With r2SCAN+U+rVV10, we obtain for CuCoAsO5 (P-1, No. 2) a largest atomic moment of 0.67 μB, a magnetisation of 0.00 T and a lead of parallel spins over the best other order of -19 meV per magnetic atom.